First-principles data

Calculations on tetragonal YCoGa$_3$Ge (I4mm) with r2SCAN yield a CIELAB lightness of 78, a CIE a* of 1, a b* value of 1 and a C* of 2.
With r2SCAN, we obtain for tetragonal MgIr$_2$Ge (P4/mmm) a CIELAB lightness of 75, a CIE a* of 0.00, a b* value of -1 and a C* of 1.
With r2SCAN, we obtain for CoPtZnAl (F-43m) a CIELAB lightness of 85, a CIE a* of -1, a b* value of 11 and a C* of 11.
Calculations on Hf2Pt (I4/mmm) with r2SCAN yield a CIELAB lightness of 80, a CIE a* of 1, a b* value of 4 and a C* of 5.
With r2SCAN, we obtain for orthorhombic Sr$_2$IrCuIn$_4$ (Amm2) a CIELAB lightness of 75, a CIE a* of 2, a b* value of -1 and a C* of 2.
Calculations on cubic La$_4$PtAl$_{12}$ (Im-3m) with r2SCAN yield a CIELAB lightness of 82, a CIE a* of 0.00, a b* value of 0.00 and a C* of 0.00.
With r2SCAN, we obtain for monoclinic Sr$_3$Ga$_2$Si$_4$ (C2/m) a CIELAB lightness of 74, a CIE a* of 0.00, a b* value of -2 and a C* of 2.
With r2SCAN, we obtain for tetragonal Y$_2$ZrAs$_3$ (I4/mmm) a CIELAB lightness of 66, a CIE a* of -2, a b* value of -4 and a C* of 4.